Computed values

crystal & case & method & remark & result \\
\hline
free-standing ZrO$_{2}$ slab (parent phase: monoclinic P21/c, orientation: (111), cation layers: 5) & each surface carrying 3 added HCl per 49 Å² & r2SCAN+rVV10 & not checked against measurements & effective coordination number in cation layer 1 (counted from the surface, mean of both faces) 6.6; effective coordination number in cation layer 2 (counted from the surface, mean of both faces) 6.7; effective coordination number in cation layer 3 (counted from the surface, mean of both faces) 6.8 \\
freestanding (101)-oriented HfO$_{2}$ thin film 3 cation layers thick, cut from the ferroelectric orthorhombic Pca2_1 phase & bare slab, polar direction along c, face labels follow the polarization of the bulk-truncated structure & r2SCAN+rVV10 & not checked against measurements; the film left that phase as it relaxed, and what it became depends on the search & effective coordination number in cation layer 1 (counted from the polarization's positive face) 4.9; effective coordination number in cation layer 2 (counted from the polarization's positive face) 5.8; effective coordination number in cation layer 3 (counted from the polarization's positive face) 4.9 \\
freestanding (111)-oriented Hf$_{0.5}$Zr$_{0.5}$O$_{2}$ thin film 5 cation layers thick, cut from the ferroelectric orthorhombic Pca2_1 phase & polar axis c, Hf and Zr in alternate planes, at +3% biaxial strain, with 1 × (OH⁻ added on the positive face and H⁺ added on the negative face) per 48 Å² cell & r2SCAN+rVV10 & not checked against measurements & effective coordination number in cation layer 1 (counted from the polarization's positive face) 5.7; effective coordination number in cation layer 2 (counted from the polarization's positive face) 6.5; effective coordination number in cation layer 3 (counted from the polarization's positive face) 6.6; effective coordination number in cation layer 4 (counted from the polarization's positive face) 6.6; effective coordination number in cation layer 5 (counted from the polarization's positive face) 5.6 \\